First-principles data

Within r2SCAN, the NbMn₂P₁₂ (101̄) surface (space group C2/c) (terminated by P over 3 P) is found to have a mean tensile surface stress (τ11 + τ22)/2 of 0.0 N/m.
Interstitial N in α-NaFeO2-type SrHfN2 (space group R-3m) was studied in r2SCAN with HSE06 band edges (remark: further charges may be stable), where its unpaired electron number in the q = +3 state equals 0.00, its unpaired electron number in the q = +2 state equals 1, its unpaired electron number in the q = +1 state equals 2 and its unpaired electron number in the q = -1 state equals 0.00.
Within DD-RSH-CAM, a Cuᵢ center in LaCuSe₂ (space group P2₁/c) is found to have a trap level Et − Ev (+1/0) of 1.89 eV and a trap depth Ec − Et (+1/0) of 0.02 eV.
Within r2SCAN+rVV10 with HSE06 band edges, a V_In center in Li₂In₂SiSe₆ (space group Cc) (Wyckoff position 4a (0.34, 0.07, 0.01)) (remark: further charges may be stable) is found to have a ZPL position for electron capture by a center of charge +1 of 1.26 eV and an E_rel (e⁻ capture at q = +1) of 1.32 eV.
the α-SrCN₂ (100) surface (terminated by N over C) was studied in r2SCAN, where its theoretical energy gap at the surface equals 3.86 eV.
Within r2SCAN, the Ca₃Zn₄Si₄ (100) surface (space group Immm) (terminated by Ca₃Zn₄Si₄ over Ca₃Zn₄Si₄) is found to have a mean tensile surface stress (τ11 + τ22)/2 of 0.9 N/m.
Within r2SCAN with HSE06 band edges, a V_K center in K₃P₆N₁₁ (space group P4₁32) (Wyckoff position 4a (0.38, 0.38, 0.38)) (remark: further charges may be stable) is found to have an unpaired electron number in the q = 0 state of 1 and an unpaired electron number in the q = -1 state of 0.00.
Within r2SCAN, Sc_Hf–Y_Hf in ordered Hf₀.₅Zr₀.₅O₂ (space group Pc) (ordered alloy structure) is found to have an association energy for (Sc_Hf–Y_Hf)⁰ formed from Sc_Hf⁰ + Y_Hf⁰ (isolated defects minus complex) of 0.06 eV and an association energy for (Sc_Hf–Y_Hf)⁻² formed from Sc_Hf⁻¹ + Y_Hf⁻¹ (isolated defects minus complex) of -0.14 eV.
Within r2SCAN+U, the MnSc₂SnO₆ (101̄4) surface (space group R3) (terminated by O over 2 O, from the bulk band edges) is found to have an ionization energy of 6.09 eV.
A Sb_Ga center in InGa₂Sb₃ (space group Cc) (Wyckoff position 4a (0.0, 0.42, -0.0)) was studied in r2SCAN+rVV10 with HSE06 band edges, where its trap level Et − Ev (+2/+1) equals 0.34 eV, its trap depth Ec − Et (+2/+1) equals 0.30 eV, its trap level Et − Ev (+1/0) equals 0.58 eV and its trap depth Ec − Et (+1/0) equals 0.06 eV.
Zn vacancy in Ca2ZnN2 (space group I4/mmm) (in the growth that favours it most) was studied in r2SCAN with HSE06 band edges, where its formation energy in the +4 charge state with the Fermi level at the valence band maximum equals 0.32 eV, its formation energy in the +3 charge state with the Fermi level at the valence band maximum equals -0.09 eV, its formation energy in the +2 charge state with the Fermi level at the valence band maximum equals -0.02 eV, its formation energy in the +1 charge state with the Fermi level at the valence band maximum equals 1.13 eV, its formation energy in the -1 charge state with the Fermi level at the valence band maximum equals 3.79 eV and its formation energy in the -2 charge state with the Fermi level at the valence band maximum equals 5.00 eV.
The (010) surface of MgMnSi2O6 (space group C2/c) (ending in MgO2 over MnO2, from the bulk band edges) was studied in HSE06, where its CBM depth below vacuum equals 2.52 eV.
Within r2SCAN, a randomly substituted solid solution of Sc₃.₇₅As₀.₂₅C₃ (space group I4̄3d) is found to have a mixing energy per atom (ΔE_mix) of -13.7 meV atom⁻¹, an alloy interaction parameter of -0.408 eV per shared site, a D_calc of 3.98 g/cc and a (V − V_Vegard)/V_Vegard of -0.5 %.
A vanadium dopant on a W site in tungstenite (WS₂) (space group P6₃/mmc) was studied in HSE06, where its ZPL position for electron capture by a center of charge 0 equals 1.35 eV, its E_rel (e⁻ capture at q = 0) equals 0.01 eV, its vertical emission energy for radiative electron capture by the 0 state equals 1.34 eV and its emission FWHM at 300 K for electron capture in charge state 0 equals 0.05 eV.
Within r2SCAN, the NpPd₂Si₂ (101) surface (space group I4/mmm) (terminated by half a plane of Np over Pd) is found to have an electron work function of 3.24 eV.
A V_Si center in Cu₂SiTe₃ (space group Cc) was studied in r2SCAN+rVV10 with HSE06 band edges, where its unpaired electron number in the q = -2 state equals 2.